Simulation summary

Task: estimate the LAK on r²SCAN geometries result for an O atom (bonded to 3 In; 2.77 Å from the defect) at an O vacancy holding two H (charge 0; as two H on metals; the missing O was bonded to 2 In and 2 Zn; nearest metals Zn at 2.1 Å, In at 2.3 Å, In at 2.5 Å, In at 3.0 Å and Zn at 3.3 Å) in indium zinc oxide (amorphous, 2 In per 1 Zn) (remark: such values missed their lab check; a learned potential made the glass; includes a lasting rearrangement of the glass).
Answer: NQCC C_Q for ¹⁷O 4.58 MHz

Task: estimate the ωB97X-D3(BJ) result for the transition state for conversion of Pt(CH3O)2F4 and CH3OH into Pt(CH3O)3F3 and HF by homogeneous vapor-phase protonolysis (triplet path).
Answer: incipient H–F bond distance 0.94 Å and Mayer bond index for the forming H-F bond 0.92

Q: What does r²SCAN give for a Ga vacancy defect neighboring a Ca substitutional on Ga in GaN (net spin 1 μB at charge +1 and 0 μB at charge 0) (remark: the same atoms are lower as another defect; such barriers missed their lab check, and real ones can be far lower)?
A: The classical activation energy for electron capture at charge +1, from the CC diagram is 0.90 eV, the electron capture barrier from Marcus theory (initial charge state +1) is 1.19 eV and the Marcus barrier for valence-band hole capture by the 0 charge state is 0.00 eV.

Task: estimate the TASK on r²SCAN geometries result for Ti-substituted GaN (P63mc, Ga-site dopant fraction 6.25%, dopant concentration 2.7×10²¹ cm⁻³) (periodic array of neutral dopants, at the undoped r2SCAN lattice, site symmetry m, no spin-orbit coupling) (remark: not checked against measurements; another form is close in energy, and other methods may prefer it; dopant states pin the Fermi level, so the carrier count is an estimate).
Answer: impurity scattering potential for electrons (rms matrix element times cell volume) at q = 0.61 Å⁻¹ and 1.21 eV from the conduction band edge 37 eV Å³

Q: What does HSE06 ΔSCF on r²SCAN+rVV10 geometries give for an O atom (in C9H17N2O3Ti; bonded to O and C; accepting an H bond from O) of the adsorbed product of the step O-Ti(C5H5)(NMe2)2* + O3 → O-Ti(NMe2)2(C5H5O3)* (earlier: TiCp(NMe2)3 binds at O-H and loses NMe2 as HNMe2) on silanol-terminated SiO2 (α-cristobalite, (101) face) with 4.9 single ≡Si–OH sites per nm² (coverage 0.61 per nm²) (remark: not checked against measurements; the product may have lower forms; less sure, as electrons probably drifted into a level that the hole pulls down)?
A: The O 1s binding energy shift relative to O bonded to O in gas-phase O3 is -2.02 eV.

Q: What does rev-vdW-DF2 give for an ordered monolayer of the sulfonic acid C6H6O3S (R-SO3H → RSO3* + ½ H2, R = phenyl) on bare Ni(111) (4.81 molecules per nm², 2 per cell) (remark: this kind of calculation missed its lab check; such tilts were far too large)?
A: The mean tilt angle θ of the tails relative to the surface normal is 0.5 degrees.

Q: What does r²SCAN+rVV10 give for one Sc atom on free-standing monolayer 1T-TiS2 with two S vacancies, one in each face and as close as they can be (remark: this method missed its lab check; the empty opening is metastable; at its deepest site the atom has taken the place of one Ti, which it pushed off)?
A: The adsorption energy at the most stable site, relative to the isolated atom (positive = bound) is 5.69 eV, the most favourable site energy per Sc atom relative to bulk Sc is -1.50 eV and the relative energy of the deepest site (zero: adatom on pristine sheet) is 0.48 eV.

Q: What does rev-vdW-DF2 give for the band of the Si-Cl stretch of Cl bonded to Si (one mode per cell) at the reacting site after the step SiHCl3(g) → SiHCl2* + Cl* (at the two atoms of one dimer (bare Si and bare Si)) on otherwise Cl-covered Si(001)-2×1 (2.4 nm² cell) (remark: the product may have lower forms)?
A: The harmonic wavenumber is 513 cm^-1.

Q: What does LAK on r²SCAN geometries give for an O atom (bonded to 1 Ga and 2 Zn; 3.36 Å from the defect) at an O vacancy (charge +2; the missing O was bonded to 3 Zn; nearest metals Zn at 2.1 Å, Zn at 2.7 Å, Zn at 2.7 Å, Ga at 3.2 Å and Zn at 3.3 Å) in gallium zinc oxide (amorphous, 1 Ga per 2 Zn) (remark: such values missed their lab check; a learned potential made the glass; includes a lasting rearrangement of the glass)?
A: The NQCC C_Q for ¹⁷O is 5.78 MHz.

Q: What does B3LYP-D4/C-PCM give for the first transition state in the aqueous cleavage of the Ti-N bond of Ti(OH)3-NHTi(OH)3 (a cluster model of the oxidised surface of a nitride of Ti) by acetic acid (3 further explicit waters, etchant at 1 mol/L, a path on which the metal first binds the new group; at this point: Ti-O forms)?
A: The modulus of the imaginary frequency ωi is 65 cm^-1 and the angle between the forming bond and the leaving-group bond is 79 degrees.

Task: estimate the HSE06 on r²SCAN geometries result for a Ga atom (bonded to 6 O; to 5 O without the defect; 2.58 Å from the defect) at interstitial H (charge -1; as a hydroxyl; nearest metals Ga at 2.4 Å, Ga at 2.4 Å, Ga at 2.6 Å, Ga at 2.6 Å and Ga at 2.6 Å) in non-crystalline Ga2O3 (remark: such values missed their lab check; a learned potential made the glass; metals trap two of the electrons; includes a lasting rearrangement of the glass).
Answer: ⁷¹Ga quadrupole coupling constant (C_Q) 11.2 MHz

Task: estimate the r²SCAN ΔSCF on r²SCAN+rVV10 geometries result for a C atom (in C4H10Ga; bonded to 3 H and C; one of 2 alike) of the adsorbed product of the step O-H* + GaEt3 → O-GaEt2* + C2H6 on hydroxylated rutile SnO2(110), 4.7 OH_t and 4.7 OH_b per nm² (coverage 0.78 per nm²) (remark: its lab check passed, but had no case like this; the product may have lower forms).
Answer: C 1s binding energy (referenced to the vacuum level of the adsorbate-free surface, calibrated to one measured line) 289.49 eV